Relaxed structures from a DFT study of these cases:
- the reaction In(SCH3)* + F* + CH3SH(g) → In(SCH3)2* + HF(g) at a top In atom (originally bonded to 6 F) on InF3(01-12)
- the reaction In(SCH3)2* + F* → In vacancy + InF(SCH3)2(g) at a top In atom (originally bonded to 6 F) on InF3(01-12)
- the reaction In* + 3 F* → In vacancy + InF3(g) at a top In atom (originally bonded to 6 F) on InF3(01-12)
- the reaction In* + 3 F* + 2 CH3SH(g) → In vacancy + InF(SCH3)2(g) + 2 HF(g) at a top In atom (originally bonded to 6 F) on InF3(01-12)
- the vacancy left by removing a top In atom (originally bonded to 6 F) and 3 F on InF3(01-12)
- the etch reaction InF3(s) + 2 CH3SH(g) → InF(SCH3)2(g) + 2 HF(g) of bulk InF3 (R-3c)
- a top In atom (originally bonded to 6 F) carrying 1 SCH3 (the surface has 1 F fewer) on InF3(01-12)
- a top In atom (originally bonded to 6 F) carrying 2 SCH3 (the surface has 2 F fewer) on InF3(01-12)

They can include metastable forms and reference structures, such as a clean host or a free molecule. Learned potentials proposed many of the starting structures, and made any amorphous part.

A slab (2 C, 70 F, 6 H, 24 In and 2 S atoms), relaxed in r2SCAN+rVV10 with the first 24 atoms held:
104
Lattice="11.4597 0 0 5.7299 10.2496 0 0 0 30" pbc="T T F"
F 4.925 1.24 6.003
F 10.655 1.24 6.003
F 7.801 6.435 6
F 13.531 6.436 6
F 10.554 8.828 6.565
F 16.284 8.828 6.565
F 7.689 9.105 6.56
F 13.419 9.105 6.56
F 5.389 3.709 6.727
F 11.118 3.709 6.727
F 2.524 3.971 6.723
F 8.254 3.971 6.723
In 0.406 0.037 7.272
In 6.136 0.037 7.272
F 1.966 1.437 7.312
F 7.696 1.437 7.312
In 3.796 2.465 7.317
In 9.526 2.465 7.317
In 6.662 5.218 7.319
In 12.392 5.218 7.319
F 4.825 6.239 7.313
F 10.555 6.239 7.314
In 9 7.645 7.278
In 14.73 7.645 7.277
F 4.72 0.988 8.482
F 10.46 0.995 8.481
F 7.561 6.714 8.465
F 13.284 6.72 8.462
F 9.622 8.37 9.128
F 15.357 8.379 9.119
F 12.502 9.569 9.111
F 3.714 3.347 9.192
F 9.456 3.317 9.216
F 6.616 4.294 9.179
F 12.351 4.289 9.178
F 6.768 9.62 9.153
F 5.839 6.768 10.509
F 11.568 6.754 10.512
F 2.997 0.872 10.634
F 8.758 0.864 10.639
F 8.791 5.917 10.625
F 14.528 5.9 10.587
F 5.967 1.767 10.671
F 11.686 1.751 10.768
In 4.099 2.563 11.085
In 9.827 2.564 11.144
In 6.939 5.109 11.076
In 12.681 5.1 11.074
In 15.514 7.647 11.077
In 9.8 7.654 11.093
In 12.671 10.237 11.078
In 6.945 10.232 11.165
F 13.648 8.452 11.462
F 5.102 4.295 11.581
F 10.843 4.303 11.597
F 7.957 8.474 11.552
F 16.605 9.327 11.592
F 10.868 9.361 11.571
F 2.326 3.455 11.687
F 8.051 3.467 11.678
F 7.107 0.666 13.035
F 4.285 1.803 13.018
F 7.215 5.899 12.989
F 13 5.9 12.981
F 4.38 6.815 12.969
F 10.158 6.91 13.01
F 9.972 1.875 13.128
F 1.354 0.605 13.179
F 6.387 3.438 13.706
F 14.897 9.21 13.675
F 12.046 3.435 13.786
F 9.203 9.278 13.861
F 12.064 8.633 14.715
F 6.18 8.665 14.697
F 3.435 4.049 14.757
In 7.22 4.969 14.841
In 13.006 4.969 14.828
In 4.34 7.707 14.835
In 4.903 2.541 14.852
In 10.162 7.723 14.919
In 13.455 10.153 14.863
In 10.586 2.564 15.012
F 9.122 4.047 14.961
In 7.718 10.133 15.048
F 11.379 6.154 15.441
F 8.439 6.526 15.385
F 5.626 6.21 15.505
F 14.227 6.495 15.505
F 6.037 0.946 15.577
F 3.251 1.542 15.578
F 8.79 1.51 15.56
F 14.718 8.993 16.149
F 6.117 3.715 16.164
F 11.945 3.822 16.238
S 11.601 0.782 16.504
S 9.225 9.041 16.881
H 7.255 7.636 17.204
H 1.87 2.243 17.412
C 1.087 1.617 17.822
C 8.121 7.909 17.799
H 8.672 7.013 18.073
H 1.513 0.823 18.433
H 11.855 2.212 18.411
H 7.813 8.436 18.701

A slab (2 C, 70 F, 6 H, 24 In and 2 S atoms), relaxed in r2SCAN+rVV10 with the first 24 atoms held:
104
Lattice="11.4597 0 0 5.7299 10.2496 0 0 0 30" pbc="T T F"
F 4.925 1.24 6.003
F 10.655 1.24 6.003
F 7.801 6.435 6
F 13.531 6.436 6
F 10.554 8.828 6.565
F 16.284 8.828 6.565
F 7.689 9.105 6.56
F 13.419 9.105 6.56
F 5.389 3.709 6.727
F 11.118 3.709 6.727
F 2.524 3.971 6.723
F 8.254 3.971 6.723
In 0.406 0.037 7.272
In 6.136 0.037 7.272
F 1.966 1.437 7.312
F 7.696 1.437 7.312
In 3.796 2.465 7.317
In 9.526 2.465 7.317
In 6.662 5.218 7.319
In 12.392 5.218 7.319
F 4.825 6.239 7.313
F 10.555 6.239 7.314
In 9 7.645 7.278
In 14.73 7.645 7.277
F 4.71 0.977 8.476
F 10.472 1.019 8.49
F 7.562 6.712 8.465
F 13.298 6.712 8.467
F 9.631 8.345 9.139
F 15.356 8.393 9.113
F 12.486 9.539 9.103
F 3.71 3.34 9.198
F 9.478 3.38 9.179
F 6.619 4.288 9.174
F 12.341 4.314 9.201
F 6.769 9.632 9.157
F 8.726 0.874 10.55
F 5.835 6.754 10.48
F 3.009 0.86 10.644
F 5.965 1.763 10.637
F 8.811 5.899 10.617
F 14.525 5.897 10.629
F 11.577 6.733 10.562
F 11.704 1.743 10.754
In 4.105 2.563 11.094
In 9.83 2.551 11.055
In 6.95 5.108 11.068
In 12.686 5.079 11.127
In 9.802 7.64 11.113
In 15.523 7.653 11.062
In 12.66 10.232 11.058
In 6.961 10.231 11.184
F 7.95 8.458 11.545
F 13.668 8.469 11.477
F 8.068 3.454 11.622
F 5.12 4.29 11.59
F 10.868 9.347 11.581
F 16.605 9.345 11.569
F 2.311 3.407 11.705
F 10.876 4.223 11.678
F 7.108 0.649 13.013
F 4.347 1.744 12.986
F 9.931 1.773 13.011
F 13.013 5.832 13.04
F 7.245 5.912 12.974
F 4.486 6.919 12.965
F 10.122 6.879 13.027
F 1.319 0.561 13.229
F 6.487 3.402 13.68
F 14.932 9.291 13.688
F 9.129 9.199 13.931
F 12.01 3.451 14.1
F 3.648 4.179 14.419
F 12.034 8.538 14.673
In 4.932 2.588 14.798
In 7.208 4.978 14.824
In 4.386 7.796 14.837
In 13.366 10.086 14.84
In 10.413 2.417 14.888
F 9.09 4.002 14.892
In 13.184 4.987 14.937
In 10.151 7.629 14.966
F 6.126 8.874 15.101
In 7.765 10.241 15.14
F 11.347 6.006 15.446
F 14.276 6.659 15.45
F 5.976 0.915 15.523
F 3.264 1.659 15.517
F 5.672 6.28 15.456
F 8.437 6.475 15.477
F 8.688 1.453 15.581
F 6.123 3.736 16.139
F 14.668 9.057 16.157
S 11.92 1.475 16.596
F 13.196 4.143 16.704
S 9.284 9.071 16.9
H 7.379 7.602 17.309
H 5.438 9.549 17.387
H 9.892 0.513 17.522
C 10.953 0.332 17.642
C 8.206 7.984 17.897
H 8.802 7.155 18.271
H 11.262 0.543 18.664
H 7.847 8.578 18.735

A slab (2 C, 70 F, 6 H, 24 In and 2 S atoms), relaxed in r2SCAN+rVV10 with the first 24 atoms held:
104
Lattice="11.4597 0 0 5.7299 10.2496 0 0 0 30" pbc="T T F"
F 4.925 1.24 6.003
F 10.655 1.24 6.003
F 7.801 6.435 6
F 13.531 6.436 6
F 10.554 8.828 6.565
F 16.284 8.828 6.565
F 7.689 9.105 6.56
F 13.419 9.105 6.56
F 5.389 3.709 6.727
F 11.118 3.709 6.727
F 2.524 3.971 6.723
F 8.254 3.971 6.723
In 0.406 0.037 7.272
In 6.136 0.037 7.272
F 1.966 1.437 7.312
F 7.696 1.437 7.312
In 3.796 2.465 7.317
In 9.526 2.465 7.317
In 6.662 5.218 7.319
In 12.392 5.218 7.319
F 4.825 6.239 7.313
F 10.555 6.239 7.314
In 9 7.645 7.278
In 14.73 7.645 7.277
F 4.712 0.98 8.48
F 10.462 0.996 8.48
F 7.559 6.718 8.464
F 13.288 6.716 8.463
F 9.63 8.376 9.122
F 15.35 8.389 9.116
F 12.504 9.56 9.107
F 3.716 3.345 9.193
F 9.465 3.305 9.227
F 6.617 4.294 9.177
F 12.348 4.281 9.175
F 6.77 9.641 9.164
F 11.572 6.747 10.503
F 5.83 6.765 10.492
F 8.766 0.858 10.639
F 5.972 1.766 10.643
F 8.8 5.912 10.608
F 14.528 5.899 10.583
F 2.997 0.869 10.659
F 11.68 1.743 10.805
In 4.11 2.563 11.085
In 6.944 5.118 11.068
In 12.683 5.091 11.067
In 15.51 7.648 11.067
In 9.805 7.653 11.079
In 12.672 10.239 11.068
In 9.822 2.561 11.167
In 6.949 10.229 11.192
F 7.953 8.459 11.53
F 13.651 8.458 11.476
F 5.11 4.296 11.582
F 10.853 4.294 11.623
F 16.608 9.316 11.592
F 10.872 9.36 11.57
F 2.33 3.447 11.679
F 8.046 3.471 11.667
F 7.145 0.711 13.006
F 4.326 1.785 13.003
F 7.218 5.902 12.982
F 13.006 5.879 12.974
F 4.39 6.826 12.962
F 10.141 6.908 12.99
F 1.293 0.539 13.238
F 9.927 1.905 13.173
F 6.418 3.431 13.7
F 14.938 9.229 13.681
F 12.075 3.352 13.819
F 9.12 9.261 13.87
F 12.035 8.678 14.569
F 3.445 4.035 14.669
In 4.919 2.551 14.838
In 13.008 4.941 14.816
In 7.23 4.969 14.837
In 4.303 7.682 14.837
In 13.451 10.159 14.82
In 10.165 7.74 14.891
F 9.09 3.986 15.03
F 6.081 8.75 14.992
In 10.592 2.538 15.066
In 7.709 10.146 15.131
F 11.413 6.199 15.38
F 8.45 6.526 15.362
F 5.63 6.208 15.466
F 14.25 6.429 15.523
F 6.088 0.977 15.569
F 3.305 1.523 15.56
F 8.896 1.382 15.661
F 14.568 8.905 16.129
F 6.111 3.731 16.157
F 11.923 3.908 16.243
S 11.96 1.193 16.715
S 9.298 9.028 16.89
H 7.454 7.487 17.309
H 5.531 9.191 17.317
H 9.932 0.104 17.458
C 16.72 10.196 17.624
C 8.32 7.831 17.864
H 8.95 6.981 18.117
H 11.239 0.095 18.673
H 8.017 8.343 18.775

A slab (2 C, 70 F, 6 H, 24 In and 2 S atoms), relaxed in r2SCAN+rVV10 with the first 24 atoms held:
104
Lattice="11.4597 0 0 5.7299 10.2496 0 0 0 30" pbc="T T F"
F 4.925 1.24 6.003
F 10.655 1.24 6.003
F 7.801 6.435 6
F 13.531 6.436 6
F 10.554 8.828 6.565
F 16.284 8.828 6.565
F 7.689 9.105 6.56
F 13.419 9.105 6.56
F 5.389 3.709 6.727
F 11.118 3.709 6.727
F 2.524 3.971 6.723
F 8.254 3.971 6.723
In 0.406 0.037 7.272
In 6.136 0.037 7.272
F 1.966 1.437 7.312
F 7.696 1.437 7.312
In 3.796 2.465 7.317
In 9.526 2.465 7.317
In 6.662 5.218 7.319
In 12.392 5.218 7.319
F 4.825 6.239 7.313
F 10.555 6.239 7.314
In 9 7.645 7.278
In 14.73 7.645 7.277
F 4.721 0.985 8.48
F 10.468 1.007 8.485
F 7.562 6.712 8.467
F 13.292 6.714 8.464
F 9.616 8.38 9.127
F 15.348 8.379 9.124
F 12.489 9.567 9.119
F 3.719 3.331 9.2
F 9.464 3.353 9.195
F 6.622 4.284 9.169
F 12.328 4.308 9.189
F 6.769 9.615 9.15
F 5.83 6.775 10.493
F 11.564 6.76 10.521
F 3.005 0.862 10.65
F 8.731 0.88 10.58
F 8.8 5.923 10.617
F 14.512 5.911 10.623
F 5.954 1.765 10.693
F 11.687 1.749 10.756
In 4.092 2.565 11.115
In 9.82 2.564 11.097
In 6.94 5.118 11.053
In 12.666 5.102 11.097
In 9.798 7.665 11.089
In 15.512 7.653 11.087
In 12.668 10.24 11.088
In 6.945 10.231 11.16
F 13.656 8.469 11.495
F 2.297 3.433 11.642
F 8.051 3.475 11.648
F 5.103 4.306 11.56
F 10.837 4.281 11.639
F 7.96 8.479 11.569
F 16.594 9.344 11.579
F 10.868 9.364 11.592
F 7.146 0.663 13.047
F 7.203 5.946 12.95
F 12.933 5.881 13.015
F 4.397 6.876 12.997
F 10.135 6.95 13.017
F 4.269 1.788 13.054
F 9.945 1.816 13.053
F 1.344 0.526 13.191
F 6.393 3.449 13.67
F 14.92 9.225 13.737
F 12.159 3.321 13.77
F 9.211 9.342 13.975
F 3.51 4.224 14.304
In 4.909 2.642 14.849
F 9.094 4.025 14.751
In 13.035 4.886 14.842
In 7.232 4.996 14.783
F 12.05 8.69 14.791
In 10.56 2.56 14.89
In 4.3 7.691 14.898
In 10.178 7.725 14.935
In 13.477 10.192 14.898
F 6.157 8.671 15.015
In 7.639 10.167 15.116
F 11.437 6.158 15.41
F 8.486 6.489 15.376
F 5.611 6.184 15.47
F 6.093 1.027 15.586
F 8.907 1.492 15.632
F 14.239 6.406 15.6
F 11.596 0.953 15.678
S 2.902 2.114 16.161
F 6.211 3.765 16.157
F 11.731 3.767 16.18
F 14.661 8.966 16.2
S 9.087 8.934 16.92
H 7.193 7.436 17.196
C 8.029 7.746 17.814
H 4.341 1.173 17.88
C 3.476 1.827 17.865
H 8.629 6.881 18.087
H 3.721 2.803 18.279
H 2.658 1.382 18.426
H 7.68 8.249 18.713

A molecule (2 C, 1 F, 6 H, 1 In and 2 S atoms), relaxed in r2SCAN+rVV10:
12
pbc="F F F"
In 0.258 -0.422 -0.527
F -0.495 0.738 0.876
S 1.408 0.888 -2.112
C 1.143 2.537 -1.358
H 1.603 3.248 -2.041
H 0.085 2.762 -1.261
H 1.623 2.607 -0.386
S -0.306 -2.669 -0.094
C -1.194 -2.438 1.492
H -1.66 -3.397 1.71
H -0.504 -2.181 2.29
H -1.962 -1.673 1.411

A molecule (2 C, 1 F, 6 H, 1 In and 2 S atoms), relaxed in r2SCAN+rVV10:
12
pbc="F F F"
In -0.35 -1.504 -1.232
F -0.696 -2.99 -2.449
S 0.323 0.459 -2.375
C 0.549 1.671 -1.023
H 1.322 1.358 -0.327
H 0.869 2.592 -1.507
H -0.382 1.862 -0.495
S -0.704 -2.095 1.035
C -0.29 -0.557 1.935
H -0.449 -0.783 2.988
H 0.751 -0.276 1.794
H -0.944 0.264 1.654
